Computed values

HSE06 on r2SCAN geometries predicts that a Ga atom (bonded to 4 O; 2.96 Å from the defect) at an O vacancy holding two H (charge 0; as two H on metals; the missing O was bonded to 2 Ga and 1 Zn; nearest metals Ga at 1.9 Å, Zn at 2.1 Å, Ga at 2.2 Å, In at 3.4 Å and Ga at 3.7 Å) in reduced-density amorphous InGaZnO4 (ρ = 5.24 g cm⁻³) (remark: such values missed their lab check; a learned potential made the glass) has a ⁷¹Ga NMR quadrupolar coupling parameter C_Q of -18.6 MHz.